Simulation summary

compound & space group & system & theory & remark & result \\
\hline
RbNaCdO$_{2}$ & - & (001) slab, ~7 Å thick, indexed on the ordered crystal's axes, outermost Rb replaced by Cs & HISS & - & calculated band-gap energy 3.23 eV \\
orthorhombic PtCo$_{3}$Si$_{2}$ & #26 & - & GGA-PBEsol & - & net spin moment 0.19 μB per atom \\
Ag3In & P63/mmc & (10-10) surface, 10.2 Å film & PBEsol+D3(BJ) & doubtful & DOS near E$_{F}$ (about ±0.2 eV) 0.320 states/eV per atom \\
Hf4ZrC5 & I4/m & (110) surface, 20.7 Å film & SG4 & - & calculated band-gap energy 0.00 eV \\
FeSi-type RuGe & - & Cl-on-Ge substitution (Cl$_{\mathrm{Ge}}$), 1/16 substitution & r2SCAN meta-GGA & doubtful & total spin moment m$_{s}$ of the cell 1 Bohr magnetons; largest local magnetic moment (spin contribution) 0.231 Bohr magnetons \\
Mg8YZn4 & C2/m & - & GGA-PBEsol & - & DOS near E$_{F}$ (about ±0.4 eV) 0.347 states/eV per atom \\
tetragonal Mn$_{4}$FePtNi$_{4}$ & #83 & (110) face, 4.7 Å thick film & HSE06 hybrid DFT & - & work function Φ 3.83 eV \\
orthorhombic HfCo$_{6}$Zn$_{5}$ & #65 & - & BEEF-vdW & - & DOS near E$_{F}$ (about ±0.4 eV) 1.117 states/eV per atom \\